DFT results

## rhombohedral Cd₃HgSb₄As₄ [R3m]
HSE06 hybrid DFT results
volume: 25.6 Å³ per atom

## monoclinic BaSnPbO₃ [Cc]
MACE-MPA-0 (machine-learned potential) results
volume: 22.7 Å³ per atom

## tetragonal Ti₂PdNiZn₂In₂ [P4̄m2]
DFT (PBEsol) results
energy of formation: -0.29 eV per atom

## trigonal beryllium sulfide [P3̄m1], -3% (0001) biaxial strain
GLLB-SC results
theoretical smallest direct gap: 6.764 eV